Task: estimate the r2SCAN+rVV10 result for the ligand transfer F* + PCl3 → Cl* + PFCl2, which hands Cl to a top Zn atom (originally bonded to 4 F and 1 O) on fluorinated wz-ZnO(10-10), 11.9 F nm⁻² (cell area 1.34 nm²) (remark: not checked against measurements; the product has a lower form; the surface is metastable, as it has a lower form).
Answer: net reaction energy including product desorption, relative to the separated reactants -0.09 eV and desorption energy (E_des) of the gas-phase product 0.75 eV

Q: What does rev-vdW-DF2 give for the reaction SiHCl3* → SiHCl2* + Cl* on Co/Si-terminated CoSi(100) precovered with 3.4 CH2CHCH2 per nm² (1.17 nm² cell) (remark: not checked against measurements; the layer rearranges into a higher form than its reference, and a lower one may exist)?
A: The reaction energy with each species adsorbed separately is -0.37 eV.

Task: estimate the HSE06-D3(BJ)//r2SCAN+rVV10 result for the reaction PH* → P* + H* (decomposition of an adsorbed fragment; the group's H moves to a surface Si atom that is two bonds from its site) bridging the two atoms of one dimer (Si and Si) on otherwise clean Si0.5Ge0.5(001)-2×1 with its in-plane lattice constant fixed to that of Si (strain −2.0%) (surface supercell of 2.36 nm²) (remark: not checked against measurements; one random arrangement of the alloy).
Answer: energy of reaction 0.20 eV

Q: What does r2SCAN+rVV10//rev-vdW-DF2 give for the reaction Si3H8* → SiH3SiHSiH3* + H* on Mo/Si-terminated tetragonal MoSi2(110) (remark: not checked against measurements; an adsorbate has partly split)?
A: The reaction energy with each species adsorbed separately is -0.11 eV.

Task: estimate the r2SCAN+rVV10//rev-vdW-DF2 result for the reaction Al(EtCp)(CH3)2* → Al(CH3)2* + (EtCp)* on Al/Ru-terminated RuAl(110) (remark: this method puts whole depositions too far uphill; an adsorbate's ring lies on the surface, and has nearly left its metal; the slab's lower magnetic state isn't used).
Answer: reaction energy with each species adsorbed separately -0.41 eV

Q: What does rev-vdW-DF2//r2SCAN+rVV10 give for the reaction Cl* + H* → HCl(g) (recombinative desorption) at two top atoms that face each other across a trough (Al-Cl and N-H) on (10-10) face of AlN, otherwise bare (simulation cell of area 1.23 nm²) (remark: not checked against measurements)?
A: The E(separated products) − E(initial state) is 3.08 eV.

Q: What does RPBE//rev-vdW-DF2 give for the reaction Si2H6* → 2 SiH3* on Ni/Si-terminated NiSi(010) (axes b < a < c) (remark: not checked against measurements; an adsorbate has partly split; a pose with a barely broken bond is lower)?
A: The reaction energy with each species adsorbed separately is -0.37 eV.

Task: estimate the r2SCAN+rVV10 result for the etch step SF4(g) → 2 F (each on 1 In) + SF2 (on 1 P) (SF4 breaking its S-F bond) on clean InP(110) surface (cell area 1.47 nm²) (remark: not checked against measurements).
Answer: reaction energy relative to the separated reactants -1.61 eV

Task: estimate the r2SCAN+rVV10 result for the ligand transfer F* + MoO2Cl2 → Cl* + MoO2FCl, which hands Cl to a top La atom (originally bonded to 9 F) on LaF3(0001) surface (cell area 1.33 nm²) (remark: not checked against measurements; other bonds change too).
Answer: ΔEr from the lowest-energy bound state found to the separated products 1.51 eV

Q: What does r2SCAN+rVV10//rev-vdW-DF2 give for the reaction Zr(CH3)CpCl2* → ZrCpCl2* + CH3* on Al-terminated D023-ZrAl3(110) (remark: this method puts whole depositions too far uphill)?
A: The reaction energy with each species adsorbed separately is -0.46 eV.

Task: estimate the r2SCAN+rVV10//rev-vdW-DF2 result for Al(CH3)F* → Al(CH3)* + F* on Rh(100) (remark: this method puts whole depositions too far uphill).
Answer: reaction energy with each species adsorbed separately 0.83 eV

Task: estimate the r2SCAN+rVV10 result for the reaction CH3* + H* → CH4(g) (recombinative desorption) at the two atoms of one dimer (Ga-CH3 and As-H) on otherwise clean GaAs(001)-c(4×4)α (the dimer is the middle one of its block, 1.28 nm² cell) (remark: not checked against measurements; the surface rearranged as it relaxed).
Answer: ΔE to the non-interacting products (reaction energy) -0.23 eV, ΔE_rxn (adsorbed products, before desorption) -0.39 eV and E_des of the gaseous product 0.16 eV

Task: estimate the RPBE//rev-vdW-DF2 result for the elementary step cyclo[C(CH2CH3)CH2CH2CH2CH2]* → cyclo[C(CH2CH3)CH2CH2CH2CH]* + H* on the Ir(100) surface (remark: not checked against measurements).
Answer: reaction energy with each species adsorbed separately -0.67 eV

Q: What does r2SCAN+rVV10//rev-vdW-DF2 give for SiH2I2(ads) → SiH2I(ads) + I(ads) on Si-terminated NbSi2(10-12), CH3-precovered at 7.8 nm⁻² (A = 1.53 nm²) (remark: not checked against measurements; the surface itself rearranges; an adsorbed state may be short-lived; it may split as it lands; may include a further rebuilding of the surface)?
A: The reaction energy with each species adsorbed separately is -0.76 eV.

Q: What does r2SCAN on r2SCAN+rVV10 geometries give for the reaction Sn-O + HBr → Sn-Br + H-O of one molecule with one Sn-O bond in SnO2 (amorphous) (single 2.23 Å bond picked for low TS energy, attacked Sn 6-fold coordinated by O, leaving O 3-fold coordinated by Sn with its other bonds at 99° and 147° to this one) (remark: the same calculation in r2SCAN+rVV10 missed its lab check on reaction energies; a learned potential made the glass; other bonds change too; the search is unsure in glasses with a metal; the molecule splits at another bond first; the energy may include a settling of the glass)?
A: The ΔE_rxn (vs. free molecule + empty glass, negative = favourable) is 1.04 eV.

Task: estimate the optB88-vdW//rev-vdW-DF2 result for the elementary step Al(CH3)2Cl* → Al(CH3)2* + Cl* on NiAl(110) (Al/Ni termination, CH3 precoverage 7.5 nm⁻²) (A = 0.94 nm²) (remark: this method puts whole depositions too far uphill; an adsorbed state may be short-lived; the layer rearranges into a higher form than its reference, and a lower one may exist; the layer has a lower arrangement that the search missed).
Answer: reaction energy with each species adsorbed separately 0.05 eV